Calculated properties

According to r2SCAN with half a core hole, an O atom (of a hydroxyl; neighbours Zn at 2.09 Å (which has 4 O), Zn at 2.11 Å (4 O), In at 2.26 Å (6 O); H at 0.975 Å; 0.98 Å from the defect) at interstitial H (charge +1; as a hydroxyl; nearest metals Zn at 2.4 Å, In at 2.5 Å, Zn at 2.6 Å, Ga at 3.3 Å and Ga at 3.7 Å) in underdense amorphous InGaZnO4 of density 4.75 g/cm³ (spectrum broadened by 1 eV, photon energies calibrated using the experimental ZnO peak) (remark: such values missed their lab check; a learned potential made the glass) has a photon energy at which the O K-edge absorption cross section first reaches 0.25 Mb of 533.71 eV, an O K-edge absorption centroid position in the 528–548 eV window of 539.86 eV, a position of the 1st of 2 absorption peaks at the O K edge of 538.2 eV and a hν at the 2nd of 2 O K-edge absorption maxima of 542.2 eV.